{"formula": "Ni2ZnPb", "sg": "Fm-3m", "xc": "r2SCAN meta-GGA", "computed band gap [eV]": 0.0}